First-principles data

La2Zr2O7 (Fd-3m) by r2SCAN → mean electron effective mass 1.07 m_e
InGa2AlO6 (R3), +0.5% uniaxial strain parallel to [1-100] by r2SCAN → mean electron effective mass 0.27 m_e